Calculated properties

When ruthenium aluminum germanide (Ru4Al3Ge) [Pmmm] is calculated with r²SCAN, the ω_p is 6.79 eV, the RMS Fermi velocity is 5.82 ×10⁵ m/s, the ρ_0λ product is 7.35 ×10⁻¹⁶ Ω m², the ω_p,min is 6.37 eV, the maximum plasma frequency is 7.06 eV and the resistivity × MFP along the best axis is 6.71 ×10⁻¹⁶ Ω m².

We ran r²SCAN on La2Ir2Au [Immm] and found that its ω_p is 3.72 eV, its RMS Fermi velocity is 4.50 ×10⁵ m/s, its ρ_0λ product is 17.6 ×10⁻¹⁶ Ω m², its ω_p,min is 3.34 eV, its maximum plasma frequency is 3.98 eV and its resistivity × MFP along the best axis is 15.7 ×10⁻¹⁶ Ω m².

When CeAuAl intermetallic [Pnma] is calculated with r²SCAN, the ω_p is 2.54 eV, the RMS Fermi velocity is 2.36 ×10⁵ m/s, the ρ_0λ product is 20.4 ×10⁻¹⁶ Ω m², the ω_p,min is 2.32 eV, the maximum plasma frequency is 2.86 eV and the resistivity × MFP along the best axis is 15.9 ×10⁻¹⁶ Ω m².

When SnNb3S6 [P6322] is calculated with r²SCAN, the ω_p is 2.25 eV, the RMS Fermi velocity is 3.78 ×10⁵ m/s, the ρ_0λ product is 37.1 ×10⁻¹⁶ Ω m², the ω_p,min is 0.70 eV, the maximum plasma frequency is 2.72 eV and the resistivity × MFP along the best axis is 25.7 ×10⁻¹⁶ Ω m².

When Pd4AuZn3 intermetallic [P4/mmm] is calculated with r²SCAN, the ω_p is 6.24 eV, the RMS Fermi velocity is 9.23 ×10⁵ m/s, the ρ_0λ product is 12.6 ×10⁻¹⁶ Ω m², the ω_p,min is 5.57 eV, the maximum plasma frequency is 7.40 eV and the resistivity × MFP along the best axis is 8.77 ×10⁻¹⁶ Ω m².

We ran r²SCAN on calcium palladium telluride (CaPd7Te2) [I4/mmm] and found that its ω_p is 4.06 eV, its RMS Fermi velocity is 4.87 ×10⁵ m/s, its ρ_0λ product is 15.5 ×10⁻¹⁶ Ω m², its ω_p,min is 4.02 eV, its maximum plasma frequency is 4.07 eV and its resistivity × MFP along the best axis is 14.3 ×10⁻¹⁶ Ω m².

We ran r²SCAN on CrNi9Al2 intermetallic [P4/mmm] and found that its ω_p is 2.67 eV, its RMS Fermi velocity is 2.00 ×10⁵ m/s, its ρ_0λ product is 18.0 ×10⁻¹⁶ Ω m², its ω_p,min is 2.07 eV, its maximum plasma frequency is 2.93 eV and its resistivity × MFP along the best axis is 14.6 ×10⁻¹⁶ Ω m².

We ran r²SCAN on Ba2PdCmO6 [Fm-3m] and found that its ω_p is 2.32 eV, its RMS Fermi velocity is 3.37 ×10⁵ m/s, its ρ_0λ product is 33.9 ×10⁻¹⁶ Ω m² and its spin polarization of the current is 100 %.

When Ag2TeSe [Cm] is calculated with r²SCAN+rVV10, the ω_p is 2.11 eV, the RMS Fermi velocity is 4.85 ×10⁵ m/s, the ρ_0λ product is 55.3 ×10⁻¹⁶ Ω m², the ω_p,min is 1.53 eV, the maximum plasma frequency is 2.66 eV and the resistivity × MFP along the best axis is 38.8 ×10⁻¹⁶ Ω m².

We ran r²SCAN on scandium copper germanide (ScCuGe2) [Cmcm] and found that its ω_p is 4.16 eV, its RMS Fermi velocity is 5.97 ×10⁵ m/s, its ρ_0λ product is 18.4 ×10⁻¹⁶ Ω m², its ω_p,min is 2.79 eV, its maximum plasma frequency is 5.28 eV and its resistivity × MFP along the best axis is 12.2 ×10⁻¹⁶ Ω m².

When sodium protactinium plutonium sulfide (Na4PaPu3S8) [R-3m] is calculated with r²SCAN, the ω_p is 0.33 eV, the RMS Fermi velocity is 0.32 ×10⁵ m/s, the ρ_0λ product is 199 ×10⁻¹⁶ Ω m², the ω_p,min is 0.25 eV, the maximum plasma frequency is 0.36 eV and the resistivity × MFP along the best axis is 163 ×10⁻¹⁶ Ω m².

We ran r²SCAN on Y2HfRh2 intermetallic [P4/mbm] and found that its ω_p is 3.15 eV, its RMS Fermi velocity is 3.24 ×10⁵ m/s, its ρ_0λ product is 17.8 ×10⁻¹⁶ Ω m², its ω_p,min is 2.75 eV, its maximum plasma frequency is 3.82 eV and its resistivity × MFP along the best axis is 11.0 ×10⁻¹⁶ Ω m².

We ran r²SCAN on V4AlC2As [P-6m2] and found that its ω_p is 3.20 eV, its RMS Fermi velocity is 3.06 ×10⁵ m/s, its ρ_0λ product is 16.1 ×10⁻¹⁶ Ω m², its ω_p,min is 1.44 eV, its maximum plasma frequency is 3.78 eV and its resistivity × MFP along the best axis is 11.6 ×10⁻¹⁶ Ω m².

We ran r²SCAN on yttrium bismuth ruthenium oxide (YBi3Ru4O14) [R-3m] and found that its ω_p is 1.55 eV, its RMS Fermi velocity is 2.09 ×10⁵ m/s, its ρ_0λ product is 46.1 ×10⁻¹⁶ Ω m², its ω_p,min is 1.52 eV, its maximum plasma frequency is 1.62 eV and its resistivity × MFP along the best axis is 43.4 ×10⁻¹⁶ Ω m².

We ran r²SCAN on Al6C3N2 [R-3m] and found that its ω_p is 0.51 eV, its RMS Fermi velocity is 1.57 ×10⁵ m/s, its ρ_0λ product is 367 ×10⁻¹⁶ Ω m², its ω_p,min is 0.03 eV, its maximum plasma frequency is 0.63 eV and its resistivity × MFP along the best axis is 245 ×10⁻¹⁶ Ω m².

When Sr7Sb3N2 [I4/mmm] is calculated with r²SCAN+rVV10, the ω_p is 1.74 eV, the RMS Fermi velocity is 3.07 ×10⁵ m/s, the ρ_0λ product is 51.7 ×10⁻¹⁶ Ω m², the ω_p,min is 0.83 eV, the maximum plasma frequency is 2.05 eV and the resistivity × MFP along the best axis is 37.3 ×10⁻¹⁶ Ω m².